Computed values

According to r2SCAN, a sheet of TiF3 (-1% biaxial strain in its plane) has an electron affinity of 4.68 eV.